Computed values

Task: estimate the r2SCAN+rVV10 result for Fm-3m CaF2(110) on P42/mnm RuO2(100) (remark: this method missed its lab check).
Answer: optical dielectric constant of the film along the surface normal 2.21

Q: What does DFT (r2SCAN) give for OsB2 on α-Ga2O3(0001)?
A: The interfacial energy is 0.90 J m-2.

Q: What does r2SCAN with HSE06 band edges give for the Pd2As/3C-SiC(110) contact (remark: this method failed its lab check)?
A: The n-type barrier height is 0.72 eV and the p-type barrier height is 1.50 eV.

Task: estimate the hybrid DFT (HSE06) result for the F-43m GaSb(110)/F-43m CdSe(110) heterojunction, coincidence cell 2 (remark: this method missed its lab check).
Answer: valence band lineup (GaSb measured from CdSe) 1.53 eV and conduction band lineup (GaSb measured from CdSe) 0.79 eV

Task: estimate the r2SCAN+rVV10 result for Pm-3m LiTl(110) on R3m GeTe(11-20) (remark: this method failed a lab check: work of separation).
Answer: interfacial work of separation 0.89 J m-2

Q: What does r2SCAN+rVV10 give for P6/mmm NbB2(10-11) on P63/mmc Al5C3N(0001)?
A: The minimum distance across the interface d_min is 1.82 Å and the interfacial dipole shift is 1.47 eV.

Task: estimate the DFT (r2SCAN) result for the Pd3B/4H-SiC(000-1) contact.
Answer: interfacial energy 1.19 J m-2

Q: What does r2SCAN+rVV10 with HSE06 band edges give for P4/mbm YB4(100)/Cmc21 HfGeTe4(010) (remark: this method failed a lab check: a barrier's change between two metals on one substrate)?
A: The n-type barrier height is 0.24 eV and the p-type barrier height is 0.41 eV.